First-principles data

Within r²SCAN+rVV10//rev-vdW-DF2, scission of surface-bound CH$_3$CC into surface-bound CH$_3$C and a carbon adatom on Rh(111) (remark: not checked against measurements; the slab's lower magnetic state isn't used) is found to have a ΔE of reaction with adsorbates at infinite separation of -0.70 eV.
the elementary step Ti(NH$_2$)I$_2$* → Ti(NH$_2$)I* + I* at the N/Ti-terminated (100) surface of TiN was studied in RPBE//rev-vdW-DF2 (remark: this method puts whole depositions too far uphill), where its ΔE of reaction with adsorbates at infinite separation equals 0.46 eV.
Within optB88-vdW//r²SCAN+rVV10, the reaction OH* + aniline → NHPh* + H2O on amorphous SiO$_2$ with 4.1 OH/nm² (1.45 nm² cell) (remark: not checked against measurements; one patch of a glass that a learned potential made; the gaseous product is hardly bound there; the slab has a lower form) is found to have an energy of the adsorbed products relative to the separated reactants of 0.44 eV.
The reaction [C4H9S]* + CoCp(CO)2 → [C4H9S]Co(C5H5)(CO)* + CO (CoCp(CO)2 = dicarbonyl(cyclopentadienyl)cobalt) at a full inhibitor layer of butanethiol (bound by BuSH → C4H9S* + ½ H2; 5.7 per nm²), less one molecule per cell, on clean Ru(0001) (1.57 nm² cell) was studied in optB88-vdW//r²SCAN+rVV10 (remark: not checked against measurements; a spectator ligand has slipped on or left its metal), where its energy of the adsorbed products relative to the separated reactants equals -0.46 eV.
The reaction CH2CH(CH3)2* → H* + CH2C(CH3)2(g) (β-hydride elimination; the group's β H atom goes to a surface Si atom that is two bonds from its site) at the two atoms of one dimer (Si-CH2CH(CH3)2 and Si-H) on otherwise unpassivated Si(001)-(2×1) (2.36 nm² cell) was studied in r²SCAN+rVV10 (remark: not checked against measurements; a state with two lone dangling bonds may have a lower, spin-polarized form), where its ΔE to the non-interacting products (reaction energy) equals 1.70 eV, its ΔE(ads. products), pre-desorption reaction energy equals 0.80 eV and its ΔE$_{des}$ of the gaseous product equals 0.90 eV.
the elementary step CH$_3$I* → CH$_3$* + I* at the Ni/Si-terminated (111) surface of NiSi was studied in optB88-vdW//rev-vdW-DF2 (remark: not checked against measurements), where its ΔE of reaction with adsorbates at infinite separation equals -2.19 eV.
Within r²SCAN+rVV10, the reaction GaCl3(g) → GaCl2* + Cl* (dissociative adsorption; the two halves go to opposite ends of two neighbouring dimers) at whichever two nearby dimer atoms give the lowest path (bare Ge and bare Ge) on bare germanium (001) wafer surface, 2×1 reconstructed (2.56 nm² cell) (remark: not checked against measurements; other bonds change too) is found to have a reaction energy with the separated reactants as the zero of energy, to the product of -2.37 eV.
The ligand transfer O* + TiF4 → O-TiF3* + F*, which hands F to a top Hf atom (originally bonded to 5 O) on bare amorphous HfO2 (1.19 nm² cell) was studied in RPBE//r²SCAN+rVV10 (remark: not checked against measurements; one patch of a glass that a learned potential made), where its reaction energy with the separated reactants as the zero of energy equals -0.94 eV and its lowest reaction energy found among the sites, separated reactants to product equals -1.99 eV.